DFT results

Formula	Symmetry	Theory	Magnetic moment per atom [Bohr magnetons per atom]
AsCeNi	P63/mmc, no. 194	HSE06	0.34